First-principles data

diffusion of Pt along the coincidence interface between Rh(111) and Ti-terminated TiN(111) (16:13 heterointerface supercell, azimuthal angle 13.9°, misfit strain of -0.4% and -0.4% accommodated in TiN) was studied in RPBE (remark: the same calculation in r2SCAN missed its lab check; an idealized interface; metastable, as the host can rebuild around the defect), where its energy of the Pt_Rh–V_Rh pair relative to the most stable Pt state there equals 1.30 eV.